crystal	symmetry	theory	theoretical band gap E_g [eV]
HgZn3S3Te	R3m	HSE	0.00